- NbRu2Al [P4/mmm], +2.25% shear strain between [110] and [001]: revPBE (remark: without LO-TO splitting) highest zone-center phonon 365 cm-1
- Al₂NP [R3m]: PBE (remark: without LO-TO splitting) highest zone-center phonon 628 cm-1
- ZrVMo₂ [P2/m]: PET-OMat-S (machine-learned potential) (remark: without LO-TO splitting) highest zone-center phonon 257 cm-1
- LuAgPF [R3m]: PBE+D3(BJ) (remark: without LO-TO splitting) highest zone-center phonon 301 cm-1
- InSbSe3, sheet, on the lattice of BiSbSe3: PBEsol (remark: without LO-TO splitting) highest zone-center phonon 198 cm-1
- NaAgLu₂O₄ [I4̄m2]: MACE-MPA-0 (machine-learned potential) (remark: without LO-TO splitting) highest zone-center phonon 433 cm-1
- WSnS4 [Cmmm]: PET-OMat-S (machine-learned potential) (remark: doubtful: it relaxed to a cell whose proportions differ from the given one's by over 8%; without LO-TO splitting) highest zone-center phonon 351 cm-1
- 3R-ScAgO₂: PBEsol (remark: without LO-TO splitting) highest zone-center phonon 635 cm-1